Computed values

r2SCAN+rVV10 predicts that Bi1 O5 Rh1 Zn2 (Pmmm) has a ΔE_f of -1.25 eV/atom. DFT-HSE06 gives As4 Cd1 Mg1 Si2 (I-4) a ΔE_f of -0.29 eV/atom. DFT-r2SCAN gives Au1 Hf1 In1 O5 (R3m) a ΔE_f of -1.73 eV/atom. DFT-r2SCAN gives In2 Mg2 N4 Sr1 (P-3m1) a ΔE_f of -0.59 eV/atom. DFT-r2SCAN predicts that C3 Cr1 Nb2 (I4/mmm) has a ΔE_f of -0.38 eV/atom. DFT-r2SCAN predicts that Be2 C3 Mg1 N6 (P-3c1) has a ΔE_f of -0.51 eV/atom. DFT-r2SCAN gives Al1 Au6 Si1 (P2_1) a ΔE_f of -0.08 eV/atom. r2SCAN+rVV10 predicts that Hf1 S3 Zn1 (P2_1/m) (spin-paired calculation) has a ΔE_f of -1.40 eV/atom. DFT-r2SCAN gives Al1 B2 Ir5 Zr2 (P4/mbm) a ΔE_f of -0.90 eV/atom. DFT-r2SCAN gives Ge3 Rh3 Ta1 (Pnma) a ΔE_f of -0.34 eV/atom. DFT-r2SCAN predicts that Cr3 Si5 Zr2 (P4/mnc) has a ΔE_f of -0.44 eV/atom. r2SCAN+U predicts that Au1 Hf1 O5 Ti1 (Pbcn) has a ΔE_f of -2.71 eV/atom. r2SCAN+U gives FeIn2AlO6 (Pmmn) a ΔE_f of -2.22 eV/atom. DFT-r2SCAN predicts that SrCdAlF7 (C2/c) has a ΔE_f of -3.57 eV/atom. DFT-r2SCAN gives F4 Ge1 Zn1 (I-4) a ΔE_f of -2.38 eV/atom. r2SCAN+U gives MnTcO3 (R3c) a ΔE_f of -1.86 eV/atom.